Calculated properties

silver iodide, freestanding sheet; HSE06 hybrid DFT; electron affinity (EA) 3.3 eV
Sn2NBr, sheet; GGA-PBE; electron affinity (EA) 4.7 eV
ordered MoSe0.5Te1.5, freestanding sheet, +1% uniaxial strain along a shortest lattice vector, other dimensions held; GGA-PBE (remark: doubtful); electron affinity (EA) 4.0 eV
TlI, sheet, +4.5% biaxial strain in its plane; SCAN; electron affinity (EA) 2.6 eV
platinum diselenide, freestanding sheet, on the lattice of ZrSe2; PW91; electron affinity (EA) 4.4 eV
SnSb2Te4, freestanding sheet, +2% biaxial strain in its plane; PBE+SOC; electron affinity (EA) 4.6 eV
antimony trisulfide, freestanding sheet, +1.6% biaxial strain in its plane; HSE06@PBE; electron affinity (EA) 4.3 eV
GeBi2Te4, sheet; HSE06 hybrid DFT; electron affinity (EA) 4.1 eV
Hf2ZrS4Se2, sheet, +0.8% uniaxial strain along a shortest lattice vector; GGA-PBE; electron affinity (EA) 5.1 eV
TlGaSSe, freestanding sheet; DFT-LDA (remark: doubtful); electron affinity (EA) 5.6 eV
GeSnSe4, sheet; GGA-PBEsol; electron affinity (EA) 5.5 eV
Bi2SSeTe, freestanding sheet; GGA-PBEsol (remark: doubtful); electron affinity (EA) 4.7 eV
AuHO2, freestanding sheet, +1.5% uniaxial strain along a shortest lattice vector, other dimensions held; PBE0@PBE (remark: doubtful); electron affinity (EA) 4.4 eV
nickel chloride, freestanding sheet, -1.2% biaxial strain in its plane; PBE+U; electron affinity (EA) 4.5 eV
In3GaTe2Se2, sheet, -2% uniaxial strain in its plane, at right angles to a shortest lattice vector; GGA-PBEsol (remark: doubtful); electron affinity (EA) 4.3 eV
H2FeO2, sheet, -0.5% biaxial strain in its plane; r2SCAN meta-GGA; electron affinity (EA) 1.1 eV
nickel bromide, freestanding sheet, +2% uniaxial strain in its plane, at right angles to a shortest lattice vector, other dimensions held; GGA-PBEsol; electron affinity (EA) 5.2 eV
tellurium monoiodide, freestanding sheet, +1.5% biaxial strain in its plane; r2SCAN meta-GGA; electron affinity (EA) 4.6 eV
ordered W0.5Mo0.5Te2, freestanding sheet; rSCAN; electron affinity (EA) 3.7 eV
Mo4S6TeSe, sheet; HSE06 hybrid DFT (remark: doubtful); electron affinity (EA) 4.2 eV
cadmium iodide, freestanding sheet; PBEsol+D3; electron affinity (EA) 3.8 eV
tin selenide, freestanding sheet, -0.75% biaxial strain in its plane; PW91; electron affinity (EA) 3.6 eV
SnPbSSe, freestanding sheet, +0.75% biaxial strain in its plane; HSE06@PBE (remark: doubtful); electron affinity (EA) 2.6 eV
Sb6STe8, freestanding sheet, +2.4% biaxial strain in its plane; GGA-PBEsol; electron affinity (EA) 4.7 eV
GeSb2Se4, freestanding sheet, +1% uniaxial strain in its plane, at right angles to a shortest lattice vector; rev-vdW-DF2 (remark: doubtful); electron affinity (EA) 5.0 eV
Mo3SSe3Te2, freestanding sheet, -0.5% biaxial strain in its plane; GGA-PBEsol (remark: doubtful); electron affinity (EA) 3.8 eV
Al6Se5S, sheet; GGA-PBE; electron affinity (EA) 3.9 eV
Sb2Br2ClI3, sheet; PBE+D3 (remark: doubtful); electron affinity (EA) 4.0 eV
ordered Hf0.5Zr0.25Ti0.25NBr, freestanding sheet, +2.25% biaxial strain in its plane; r2SCAN meta-GGA (remark: doubtful); electron affinity (EA) 5.2 eV
ordered GeS0.25Se0.25Te0.5, freestanding sheet, +3% biaxial strain in its plane; GGA-PBE (remark: doubtful); electron affinity (EA) 4.0 eV
arsenic trioxide, freestanding sheet; GGA-PBEsol; electron affinity (EA) 1.9 eV
ordered W0.5Mo0.5Se2, freestanding sheet, -1.6% biaxial strain in its plane; optB86b-vdW; electron affinity (EA) 3.9 eV